First-principles data

PrEuTiO$_{4}$ (space group Pccn) by r2SCAN+U (remark: 4f moments left out; the magnetic order is undecided) -> maximum atomic magnetic moment μ$_{max}$ 6.62 μB, saturation magnetic polarisation J$_{s}$ 0.00 T, energy change from FM to the most stable non-FM ordering -1 meV per magnetic atom
Mn3RuGaSb5 (space group C2/m) by r2SCAN+rVV10 (remark: the magnetic order is undecided) -> maximum atomic magnetic moment μ$_{max}$ 3.67 μB, saturation magnetic polarisation J$_{s}$ 0.59 T, abs((N_↑ − N_↓)/(N_↑ + N_↓)) at E$_{F}$ 21 %, energy change from FM to the most stable non-FM ordering 2 meV per magnetic atom